{"formula": "InCd2NaS4", "sg": "Cm, monoclinic", "xc": "DFT (LDA)", "electron effective mass [electron masses]": 0.16}
{"formula": "Nb2O5 (niobia)", "sg": "P-1, triclinic", "case": "P = 8 GPa", "xc": "DFT (LDA)", "electron effective mass [electron masses]": 1.40, "measured": "Nb2O5 (α): electron mass 4 m_e (oxygen-deficient, n-type, Seebeck effect)"}
{"formula": "NbCuO3", "sg": "R-3, rhombohedral", "xc": "DFT (LDA)", "electron effective mass [electron masses]": 2.38}
{"formula": "Pb3MgS4", "sg": "Cmmm", "xc": "DFT-r2SCAN", "remark": "doubtful", "electron effective mass [electron masses]": 0.21}
{"formula": "VNbLu2O8", "sg": "I-4m2, tetragonal", "xc": "DFT-r2SCAN", "electron effective mass [electron masses]": 1.51}
{"formula": "Al2ScLaO6", "sg": "P4/mmm, tetragonal", "case": "sheared by +2.25% between the [100] and [001] axes", "xc": "DFT (LDA)", "electron effective mass [electron masses]": 0.64}
{"formula": "Ge4RuP4", "sg": "P1", "case": "-2.25% uniaxial strain along [100]", "xc": "MVS", "electron effective mass [electron masses]": 0.27}
{"formula": "NaMgSbCl6", "sg": "P312", "xc": "DFT-HSE06", "electron effective mass [electron masses]": 1.03}
{"formula": "hexagonal triberyllium dinitride", "case": "under biaxial strain of +1.5% in the (0001) plane", "xc": "DFT-HSE06", "electron effective mass [electron masses]": 0.34}
{"formula": "HgCa2O2Br2", "sg": "C2/m, monoclinic", "xc": "MS2", "electron effective mass [electron masses]": 0.53}
{"formula": "C10H4O2Se4", "sg": "P-1, triclinic", "xc": "HSE06+D3", "electron effective mass [electron masses]": 2.89}
{"formula": "CBr4N2S3", "sg": "Pna21, orthorhombic", "case": "P = 3 GPa", "xc": "r2SCAN+D4", "electron effective mass [electron masses]": 3.39}
{"formula": "Li2NbVSe4", "sg": "P-6m2", "xc": "DFT-r2SCAN", "remark": "doubtful: the gap is so narrow that the bands may be inverted", "electron effective mass [electron masses]": 0.96}
{"formula": "2H-tungsten disulphide", "sg": "P63/mmc, hexagonal", "case": "sheared by +1.2% between the [11-20] and [1-100] axes", "xc": "GFN1-xTB (tight binding)", "remark": "doubtful", "electron effective mass [electron masses]": 0.89}
{"formula": "Ga2B2P3Sb", "sg": "R3m, rhombohedral", "case": "under biaxial strain of +3% in the (0001) plane", "xc": "DFT-r2SCAN", "electron effective mass [electron masses]": 0.19}
{"formula": "WTeO6", "sg": "Cmmm", "xc": "DFT-PBEsol", "electron effective mass [electron masses]": 0.39}